Simulation summary

- atomic N adsorbed on α-cristobalite SiO2(101) with 4.9 OCH3 per nm², coverage 0.61 per nm²: r2SCAN+rVV10 (remark: at best metastable, as a reacted form is lower in r2SCAN+rVV10) shortest nonbonded distance from adsorbate N to surface H 2.55 Å